According to BLYP, Ag8Al (space group No. 12) has a theoretical VBM–CBM gap of 0.00 eV. At the HSEsol level, AgHg2GaS2Se2 (space group No. 8) shows a theoretical VBM–CBM gap of 0.57 eV. According to HSE12s, ordered Hf2Fe2AuRhAl0.5In1.5 (space group No. 42) has a theoretical VBM–CBM gap of 0.00 eV. At the r2SCAN meta-GGA level, CaTlInPbBr6 (space group R3) shows a theoretical VBM–CBM gap of 3.44 eV. According to HSE06 hybrid DFT, K6OSe2 (space group P-3m1) (+4.5% shear strain between [1-100] and [0001]) has a theoretical VBM–CBM gap of 2.68 eV. At the sX-LDA level, AgCu2PTe4 (space group No. 39) shows a theoretical VBM–CBM gap of 0.00 eV. At the HSE06 hybrid DFT level, HfZrGe2O8 (space group C2/m) shows a theoretical VBM–CBM gap of 3.23 eV. At the r2SCAN meta-GGA level, TiMo2Mn (space group No. 216) shows a theoretical VBM–CBM gap of 0.00 eV. Experimentally, InSbSe3 (α, orthorhombic) has a band gap of 1.1 eV. At the N12-SX level, InSbSe3 (space group No. 156) shows a theoretical VBM–CBM gap of 0.87 eV. At the HSEsol level, BaTlO6I (space group No. 149) shows a theoretical VBM–CBM gap of 3.28 eV. At the r2SCAN meta-GGA level, ordered Sn2.5Si1.5Pb (space group No. 44) (+1% equibiaxial strain in (001)) shows a theoretical VBM–CBM gap of 0.00 eV. According to DFT (PBEsol), ordered In0.5Al1.5NAs (space group No. 8) (external pressure of 6 GPa) has a theoretical VBM–CBM gap of 0.00 eV.